Computed values

According to DFT (r2SCAN), hexagonal Hf₄ZnC₂N (No. 194) has a volume of 14.1 Å³ per atom. At the DFT (r2SCAN) level, Sc2Ti2N3 (C2/m) shows a mean linear thermal expansion at 300 K in the full quasi-harmonic approximation by r2SCAN of 6.7 10⁻⁶/K and a share of the positive part of the expansion at 300 K that modes with a negative Grüneisen parameter cancel, by r2SCAN of 0.00 %. According to DFT (r2SCAN), trigonal Sc₂HfN₃ (No. 164) has a shear modulus of 181 GPa and a Young's modulus of 431 GPa. At the DFT (r2SCAN) level, a hexagonal Hf₂ZrN(101̄3) slab (No. 194) shows a surface energy of 1.84 J/m². At the r2SCAN+rVV10 with independent particles and HSE06's gap, at 589 nm level, chalcopyrite copper aluminum sulfide (No. 122) shows a birefringence at 589 nm, if that lies below the direct gap of 0.018 and a refractive index at 589 nm, if that lies below the direct gap of 2.48. According to Boltzmann equation in r2SCAN, with P's mass set to 74.9, tetragonal RaMn₂P₂ (No. 139) (temperature: 300, mass of: P, mass: 74.9) has a mean width of the phonons, as a share of their frequency, at 300 K by the Boltzmann equation in r2SCAN, with one element's mass changed of 1.00 %, a share of the lattice thermal conductivity that is tunnelling between modes at 300 K by the Boltzmann equation in r2SCAN, with one element's mass changed of 1.05 %, a share of the heat-carrying phonons' scattering that is by four-phonon collisions at 300 K by the Boltzmann equation in r2SCAN, with one element's mass changed of 10.1 % and a free path beyond which half of the heat is carried at 300 K by the Boltzmann equation in r2SCAN, with one element's mass changed of 18.5 nm. According to DFT (r2SCAN), ZrNbCu (P4/nmm) has a root-mean-square Fermi velocity of 4.58 10⁵ m/s, a plasma frequency along a of 5.71 eV, a plasma frequency along b of 5.71 eV and a plasma frequency along c of 3.52 eV. According to an optimally tuned hybrid (PBE-based, with a spin-orbit correction), cubic Zn₃BeSe₄ (No. 215) has a theoretical excess of the least direct gap over the band gap, by the optimally tuned hybrid of 0.00 eV. According to r2SCAN+rVV10, tetragonal In₄GeSb₂Te (No. 121) has a density of 5.59 g/cm³, an energy above competing phases of 6 meV/atom and a cohesive energy of 3.03 eV/atom. At the Boltzmann equation in r2SCAN, with Bi's mass set to 121.8 level, trigonal Bi₂In₄S₉ (No. 165) (temperature: 300, mass of: Bi, mass: 121.8) shows a mean lattice thermal conductivity at 300 K by the Boltzmann equation in r2SCAN, with one element's mass changed of 1.98 W/(m K), a lattice thermal conductivity in its best direction at 300 K by the Boltzmann equation in r2SCAN, with one element's mass changed of 2.38 W/(m K), a lattice thermal conductivity in its worst direction at 300 K by the Boltzmann equation in r2SCAN, with one element's mass changed of 1.78 W/(m K), a ratio of the best direction's lattice thermal conductivity to the worst's at 300 K by the Boltzmann equation in r2SCAN, with one element's mass changed of 1.34, a mean lattice thermal conductivity with one isotope of each element at 300 K by the Boltzmann equation in r2SCAN, with one element's mass changed of 2.00 W/(m K) and a mean width of the phonons, as a share of their frequency, at 300 K by the Boltzmann equation in r2SCAN, with one element's mass changed of 4.32 %. According to hybrid DFT (HSE06), orthorhombic RbSm₂CuS₄ (No. 63) (remark: 4f moments left out) has a magnetic moment of 0.00 μB per atom. At the r2SCAN, of the electrons alone, at long wavelengths level, tetragonal Be₂TeSe (No. 122) shows a refractive index of 2.514 and a birefringence of 0.004.